formula	symmetry	functional	remark	magnetization M [μB per atom]
Na6CrFeSi2C2O14	Pm	HSE06 hybrid DFT	not the ground state	0.3